{"compound": "epsilon-Bi₂O₃", "space_group": "Pccn", "method": "the study of doping limits (r²SCAN, against HSE06's band edges)", "E_pin(p-type) − E_VBM [eV]": 1.21, "n-type Fermi-level limit below E_C [eV]": 0.55}
{"compound": "CuP15", "space_group": "P21/c", "method": "the study of doping limits (r²SCAN, against HSE06's band edges)", "E_pin(p-type) − E_VBM [eV]": 0.60, "n-type Fermi-level limit below E_C [eV]": 0.57, "doping limit (lesser of n-type and p-type) [eV]": 0.57}
{"compound": "rhombohedral Al₂Sc₂C₃", "space_group": "R3̄m", "method": "the study of doping limits (r²SCAN, against HSE06's band edges)", "E_pin(p-type) − E_VBM [eV]": 0.20, "n-type Fermi-level limit below E_C [eV]": -1.07}
{"compound": "AgAlO2", "space_group": "P63/mmc", "method": "the study of doping limits (r²SCAN, against HSE06's band edges)", "E_pin(p-type) − E_VBM [eV]": -0.63, "n-type Fermi-level limit below E_C [eV]": 0.55}
{"compound": "rhombohedral Sc₆Cu₇BiO₁₄", "space_group": "R3̄", "method": "the study of doping limits (r²SCAN, against HSE06's band edges)", "E_pin(p-type) − E_VBM [eV]": 0.20, "n-type Fermi-level limit below E_C [eV]": 2.05}
{"compound": "wurtzite MgTe", "method": "the study of doping limits (r²SCAN, against HSE06's band edges)", "E_pin(p-type) − E_VBM [eV]": 0.14, "n-type Fermi-level limit below E_C [eV]": -0.04}
{"compound": "SrZnO2", "space_group": "Pnma", "method": "the study of doping limits (r²SCAN, against HSE06's band edges)", "E_pin(p-type) − E_VBM [eV]": 0.34, "n-type Fermi-level limit below E_C [eV]": 0.13}
{"compound": "monoclinic Hf₄Au₃Na₅O₁₂", "space_group": "C2/m", "method": "the study of doping limits (r²SCAN, against HSE06's band edges)", "E_pin(p-type) − E_VBM [eV]": -1.05, "n-type Fermi-level limit below E_C [eV]": 2.73}
{"compound": "cubic PdZn₆O₈", "space_group": "Fm3̄m", "method": "the study of doping limits (r²SCAN, against HSE06's band edges)", "E_pin(p-type) − E_VBM [eV]": 1.00, "n-type Fermi-level limit below E_C [eV]": 1.19, "doping limit (lesser of n-type and p-type) [eV]": 1.00}
{"compound": "Zn3GeO2N2", "space_group": "Pmc21", "method": "the study of doping limits (r²SCAN, against HSE06's band edges)", "E_pin(p-type) − E_VBM [eV]": 1.29, "n-type Fermi-level limit below E_C [eV]": -0.43}
{"compound": "orthorhombic SnCdO₃", "space_group": "Pnma", "method": "the study of doping limits (r²SCAN, against HSE06's band edges)", "E_pin(p-type) − E_VBM [eV]": 1.67, "n-type Fermi-level limit below E_C [eV]": -1.39}
{"compound": "monoclinic Al₅InZn₃Se₁₂", "space_group": "C2", "method": "the study of doping limits (r²SCAN+rVV10, against HSE06's band edges)", "E_pin(p-type) − E_VBM [eV]": 1.09, "n-type Fermi-level limit below E_C [eV]": 0.92, "doping limit (lesser of n-type and p-type) [eV]": 0.92}
{"compound": "chalcopyrite MgSiP₂", "method": "the study of doping limits (r²SCAN, against HSE06's band edges)", "E_pin(p-type) − E_VBM [eV]": 0.29, "n-type Fermi-level limit below E_C [eV]": -0.44, "larger of the n-type and p-type doping limits [eV]": 0.29}
{"compound": "Tl2SrO2", "space_group": "R-3m", "method": "the study of doping limits (r²SCAN+rVV10, against HSE06's band edges)", "E_pin(p-type) − E_VBM [eV]": 0.50, "n-type Fermi-level limit below E_C [eV]": 0.06, "doping limit (lesser of n-type and p-type) [eV]": 0.06}
{"compound": "tetragonal Zn₃CdS₄", "space_group": "I4̄2m", "method": "the study of doping limits (r²SCAN+rVV10, against HSE06's band edges)", "E_pin(p-type) − E_VBM [eV]": -0.25, "n-type Fermi-level limit below E_C [eV]": 0.00}
{"compound": "monoclinic ZnAg₂SiO₄", "space_group": "Pc", "method": "the study of doping limits (r²SCAN, against HSE06's band edges)", "E_pin(p-type) − E_VBM [eV]": 0.86, "n-type Fermi-level limit below E_C [eV]": 0.15, "doping limit (lesser of n-type and p-type) [eV]": 0.15}
{"compound": "CsAc3Sb2S2", "space_group": "R-3m", "method": "the study of doping limits (r²SCAN+rVV10, against HSE06's band edges)", "E_pin(p-type) − E_VBM [eV]": 0.13, "n-type Fermi-level limit below E_C [eV]": -0.83}
{"compound": "OsC2O2I2", "space_group": "Pbca", "method": "the study of doping limits (r²SCAN+rVV10, against HSE06's band edges)", "E_pin(p-type) − E_VBM [eV]": -1.39}
{"compound": "rhombohedral CdTeI₆", "space_group": "R3", "method": "the study of doping limits (r²SCAN+rVV10, against HSE06's band edges)", "E_pin(p-type) − E_VBM [eV]": 0.66, "n-type Fermi-level limit below E_C [eV]": 0.98, "doping limit (lesser of n-type and p-type) [eV]": 0.66}
{"compound": "rhombohedral Ga₂MgS₄", "space_group": "R3̄m", "method": "the study of doping limits (r²SCAN+rVV10, against HSE06's band edges)", "E_pin(p-type) − E_VBM [eV]": 0.68, "n-type Fermi-level limit below E_C [eV]": 0.30, "doping limit (lesser of n-type and p-type) [eV]": 0.30}
{"compound": "CdZnS2", "space_group": "R32", "method": "the study of doping limits (r²SCAN+rVV10, against HSE06's band edges)", "E_pin(p-type) − E_VBM [eV]": -0.36, "n-type Fermi-level limit below E_C [eV]": -0.05}
{"compound": "orthorhombic AlKAs₄", "space_group": "Pnma", "method": "the study of doping limits (r²SCAN, against HSE06's band edges)", "E_pin(p-type) − E_VBM [eV]": 0.03, "n-type Fermi-level limit below E_C [eV]": -0.36}
{"compound": "monoclinic Y₃DyS₆", "space_group": "P2₁/m", "method": "the study of doping limits (r²SCAN+rVV10, against HSE06's band edges)", "E_pin(p-type) − E_VBM [eV]": 0.07, "n-type Fermi-level limit below E_C [eV]": -1.57}
{"compound": "zincblende BeSe", "space_group": "F4̄3m", "method": "the study of doping limits (r²SCAN, against HSE06's band edges)", "E_pin(p-type) − E_VBM [eV]": -0.69, "n-type Fermi-level limit below E_C [eV]": 0.39}